Computed values

At the DFT-HSE06 level, a V_O–NH complex near the m-HfO2(001)/a-SiO2 interface (d_int = 6.2 Å (in a-SiO2, from interface #1)) (remark: one site in one model; shallow levels aren't counted) shows a favoured charge state with the Fermi level at the valence band edge of monoclinic HfO2 of 1 e and a lowest-energy charge state with E_F at the CBM of monoclinic HfO2 of 0.00 e.